C3S8 (space group P-1) by r²SCAN+rVV10 => me* 2.10 m0
Sr3Ca (space group P4/mmm) by r²SCAN => 11 component of the elastic stiffness tensor in Voigt notation 22.9 GPa, 12 component of the elastic stiffness tensor in Voigt notation 3.5 GPa, 13 component of the elastic stiffness tensor in Voigt notation 11.2 GPa, 33 component of the elastic stiffness tensor in Voigt notation 16.7 GPa, 44 component of the elastic stiffness tensor in Voigt notation 9.5 GPa, 66 component of the elastic stiffness tensor in Voigt notation 2.8 GPa
Nb6VW5 (space group Immm) by r²SCAN => formation energy from the elements -0.03 eV/atom
ScTiCoIr (space group F-43m) by r²SCAN => 450 nm reflectance 53 %, 550 nm reflectance 54 %, 633 nm reflectance 50 %, 650 nm reflectance 50 %
ZnSO4·H2O (space group C2/c) by r²SCAN => splitting of the top two valence bands 0.15 eV
Zr7Co2Pd2 (space group Imm2) by r²SCAN => Zr 4d orbital occupancy per atom 3.0, band center ε_4d − EF of occupied Zr states -1.84 eV, Co 3d orbital occupancy per atom 7.9, band center ε_3d − EF of occupied Co states -2.10 eV, Pd 4d orbital occupancy per atom 9.2, band center ε_4d − EF of occupied Pd states -3.87 eV
Cu2MgSiSe4 (space group I-42m) by r²SCAN => ratio of bulk to shear moduli (K/G) 2.53, speed of longitudinal sound waves 4.65 km s⁻¹, vt 2.37 km s⁻¹, mean sound velocity vm 2.65 km s⁻¹, Debye temperature 282 K, lower limit of lattice thermal conductivity 0.67 W/(m·K)
NiZr2S4 (space group Fd-3m) by r²SCAN => CIELAB lightness L* 60, a* (CIELAB colour) 16, colour coordinate b* -5, metric chroma C*ab 17
VCr2Pt9 (space group P4/mmm) by r²SCAN => local magnetic moment on V 1.41 μB, local magnetic moment on Cr 3.15 μB
Ti3W (space group Fm-3m) by r²SCAN + SOC => spin-only saturation magnetization μ₀M_s 0.39 T
LiTl2PaSe4 (space group P2/m) by r²SCAN+rVV10 => splitting of the top two valence bands 0.51 eV
BaCe2NiS5 (space group I4/mcm) by r²SCAN shifted to the HSE06 gap => n⊥c (λ = 589 nm) 3.00, index of refraction along c at a wavelength of 589 nm 3.98